Computed values

compound  symmetry  method  remark  result
In3LaS6  P2_1/m  DFT-r2SCAN  -  net spin moment 0.00 Bohr magnetons per atom
Bi2O10S3  C2/c  DFT-HSE06  -  E_f -1.26 eV/atom
As2S6Sn  R3  DFT-HSE06  -  calculated min. direct gap 2.15 eV
GdNaO6Ti2  Pmn2_1  r2SCAN+U  the magnetic order is undecided  largest local moment 6.87 μB; magnetization 0.73 T; min(E_non-FM) − EFM 0.0 meV per magnetic atom